Calculated properties

Crystal  System  Theory  Remark  −kB d ln k_des/d(1/T) of the gaseous product at 400 °C [eV]  log10 k in s⁻¹ for the product desorption step at 400 °C
amorphous SiO2 surface with an OH density of 4.1 nm⁻²  reaction O-H* + MoO2Cl2 → O-MoO2Cl* + HCl at a full inhibitor layer of acetic acid (bound by AcOH + OH* → C2H3O2* + H2O; 3.4 per nm²), less one molecule per cell,, 1.45 nm² cell, gas at 10 Pa  transition-state theory on rev-vdW-DF2//r2SCAN+rVV10  not checked against measurements; one patch of a glass that a learned potential made; the separated products may be too high; the slab has a lower form; with estimated vibrations  0.30  13.1